## NiAs-type BiNi in P6₃/mmc, #194, (11-20) surface plane, 6.2 Å slab
PBE results
density of states within about 0.4 eV of the Fermi level: 0.882 states/eV per atom

## AsNbPTa in Pmm2, #25
r2SCAN+rVV10 results
density of states within about 0.4 eV of the Fermi level: 0.189 states/eV per atom

## white tin (Sn)
PBE results
density of states within about 0.4 eV of the Fermi level: 0.508 states/eV per atom

## thorium titanium boride (ThTiB₄) in Cmmm, #65, neutral Ti vacancy defect, 24-atom simulation cell
PBEsol results
density of states within about 0.4 eV of the Fermi level: 0.356 states/eV per atom

## HfZrSe3Te in P21/m
PBE+D3(BJ) results
density of states within about 0.4 eV of the Fermi level: 0.201 states/eV per atom

## Li-Pd-Pt-Cd compound Li₂Pd₃Pt₉Cd₂ in Fmm2, #42
PBEsol results
density of states within about 0.4 eV of the Fermi level: 0.754 states/eV per atom
energy of mixing from LiPt6Cd and LiPd6Cd in the P4/mmm structure: -2.567 meV/atom

## LiFeP in P4/nmm, Cd substituting for Li, 25% Cd
PBEsol results
density of states within about 0.4 eV of the Fermi level: 0.384 states/eV per atom

## 1T-Se₂Ti, neutral Cu in an interstitial position, -3.6% biaxial strain in the (0001) plane, 27-atom supercell
rev-vdW-DF2 results
density of states within about 0.4 eV of the Fermi level: 0.379 states/eV per atom